Within LAK, SrMg$_{2}$H$_{6}$ (space group P4/mmm, #123) is found to have a formation energy from the elements of -0.43 eV per atom. IrNiSi$_{4}$ (space group P4/mmm, #123) was studied in r2SCAN, where its formation energy from the elements equals -0.47 eV per atom. Ba$_{2}$HfTaO$_{6}$ (space group Fm$\bar{3}$m, #225) was studied in PBEsol, where its formation energy from the elements equals -3.20 eV per atom. W$_{3}$Te$_{2}$S$_{4}$ (space group P1, #1) was studied in rev-vdW-DF2 (remark: doubtful: it includes the strain energy of another functional's geometry), where its formation energy from the elements equals -0.64 eV per atom. Within RPA@r2SCAN, CdScSe$_{2}$ (space group P4/mmm, #123) (remark: doubtful: it includes the strain energy of another functional's geometry) is found to have a formation energy from the elements of -1.16 eV per atom. Within PET-OMAD-S (machine-learned potential), Ga5AlN6 (space group P3m1) is found to have a formation energy from the elements of -0.75 eV per atom. Within PBEsol, Sr$_{2}$AuAg (space group P4/mmm, #123) is found to have a formation energy from the elements of -0.46 eV per atom. Within LDA, TiTaRu$_{2}$ (space group Cmcm, #63) (remark: doubtful: it includes the strain energy of another functional's geometry) is found to have a formation energy from the elements of -0.54 eV per atom. K$_{2}$SnMg$_{2}$Te$_{4}$ (space group C2/m, #12) was studied in PBEsol, where its formation energy from the elements equals -0.80 eV per atom. Within MACE-MPA-0 (machine-learned potential), CuPbSb (space group P213) is found to have a formation energy from the elements of 0.08 eV per atom. SrCa$_{2}$Al (space group P4mm, #99) was studied in r2SCAN, where its formation energy from the elements equals -0.09 eV per atom. cesium strontium iodide (space group Cmcm, #63) was studied in LDA (remark: doubtful: it includes the strain energy of another functional's geometry), where its formation energy from the elements equals -1.97 eV per atom.